Simulation summary

At the HSE06+SOC level, hole transport in Ca2Ge7O16 (space group P-4b2, No. 117) (remark: The holes are so heavy that they may hop rather than move in bands, which the calculation assumes) shows a S (600 K, doping 1e+18 cm⁻³) of 835 uV/K, a S (600 K, doping 1e+19 cm⁻³) of 636 uV/K, a S (600 K, doping 1e+20 cm⁻³) of 438 uV/K and a S (600 K, doping 1e+21 cm⁻³) of 244 uV/K. At the r2SCAN meta-GGA level, YBiO2S (space group P3m1, No. 156) (remark: signs depend on the cell's orientation) shows a piezo constant e15 of -1.00 C m⁻², a piezo constant e22 of 0.29 C m⁻², a piezo constant e31 of -0.85 C m⁻² and a piezo constant e33 of -0.02 C m⁻².